First-principles data

CuIn4GaS8 (F-43m, no. 216), (111)-plane biaxial strain: +1% by LDA => density of states within about 0.4 eV of the Fermi level 0.071 states/eV per atom, energy relative to the unstrained cell 1.946 meV/atom, mean in-plane stress, positive in tension 1.500 GPa
HfTi2VS8 (P2, no. 3) by AM05 => density of states within about 0.4 eV of the Fermi level 0.347 states/eV per atom, spin polarisation near the Fermi level 61.59 %, largest spin moment on one atom 0.780 μB
ordered TiSnS2.5Se1.5 (Pm, no. 6) by r2SCAN+D3(BJ) (remark: doubtful: the average over energy may be far from the value at the Fermi level itself, and can even change the other way) => density of states within about 0.4 eV of the Fermi level 0.198 states/eV per atom
Nb4CN3 (C2/m), P-3m1 order by PBE => density of states within about 0.4 eV of the Fermi level 0.307 states/eV per atom, energy relative to the Pmm2 order -2.282 meV/atom
β′-AuZn by AM05 => density of states within about 0.4 eV of the Fermi level 0.241 states/eV per atom
Hg3Cd3STe5 (Pmmm, no. 47) by PBE => density of states within about 0.4 eV of the Fermi level 0.373 states/eV per atom
TaHfC2 (P-6), on the lattice of TaNbC2 by revTPSS => density of states within about 0.4 eV of the Fermi level 0.512 states/eV per atom
HgCuMgO3 (Pmm2, no. 25), under an applied pressure of 12 GPa by PBEsol => density of states within about 0.4 eV of the Fermi level 0.420 states/eV per atom
ordered Nb0.5Ta0.5MoS4 (P-6m2, no. 187), under an applied pressure of 1 GPa by LDA (remark: doubtful) => density of states within about 0.4 eV of the Fermi level 0.343 states/eV per atom
ZrTa3Si2 (Pmc21, no. 26), (001)-plane biaxial strain: -1.5% by PBE => density of states within about 0.4 eV of the Fermi level 0.580 states/eV per atom, energy relative to the unstrained cell 8.446 meV/atom, mean in-plane stress, positive in tension -5.301 GPa
Ca3Fe2O6 (I4/mmm, no. 139), fixed Sr3Fe2O6 cell by LDA (remark: doubtful) => density of states within about 0.4 eV of the Fermi level 0.492 states/eV per atom
HfZr2TaS8 (P2/m, no. 10), fixed HfZr2TaSe8 cell by optB88-vdW => density of states within about 0.4 eV of the Fermi level 0.304 states/eV per atom
ordered HfRuAs0.5P0.5 (P-6, no. 174), (0001)-plane biaxial strain: +2% by PBE => density of states within about 0.4 eV of the Fermi level 0.575 states/eV per atom
Ga2B4N5P (P3m1, no. 156), fixed Al2B4N5P cell by LDA => density of states within about 0.4 eV of the Fermi level 0.179 states/eV per atom
MnFe3Ni3Co (Pmm2) by revPBE => density of states within about 0.4 eV of the Fermi level 1.137 states/eV per atom, spin polarisation near the Fermi level -36.33 %, largest spin moment on one atom 3.046 μB
CuCo2P2I2 (F-43m, no. 216) by PBE (remark: doubtful) => density of states within about 0.4 eV of the Fermi level 0.554 states/eV per atom, spin polarisation near the Fermi level -36.96 %
BaPbZrNbO6 (F-43m, no. 216) by PBE => density of states within about 0.4 eV of the Fermi level 0.283 states/eV per atom
NbTiAlC (P3m1, no. 156) by LAK => density of states within about 0.4 eV of the Fermi level 0.330 states/eV per atom
ordered W0.5Mo0.5PI (Pmc21, no. 26), (010)-plane biaxial strain: -4.5% by rev-vdW-DF2 => density of states within about 0.4 eV of the Fermi level 0.543 states/eV per atom, energy relative to the unstrained cell 47.64 meV/atom, mean in-plane stress, positive in tension -8.159 GPa
CaMg14Nb (P-6m2, no. 187), (0001)-plane biaxial strain: -1.6% by r2SCAN+D3(BJ) => density of states within about 0.4 eV of the Fermi level 0.557 states/eV per atom, energy relative to the unstrained cell 3.919 meV/atom, mean in-plane stress, positive in tension -1.855 GPa
ordered Hf0.5Zr0.5MoN2 (P-6m2, no. 187) by LDA => density of states within about 0.4 eV of the Fermi level 0.299 states/eV per atom
Cu12Sn3Sb (Pmm2), +0.75% biaxial strain in the (001) plane by r2SCAN => density of states within about 0.4 eV of the Fermi level 0.231 states/eV per atom, mean in-plane stress, positive in tension 0.765 GPa
AuCu5Sn6 (P-3m1, no. 164) by optB86b-vdW => density of states within about 0.4 eV of the Fermi level 0.329 states/eV per atom
ScTa (Pmmn) by revPBE => density of states within about 0.4 eV of the Fermi level 0.979 states/eV per atom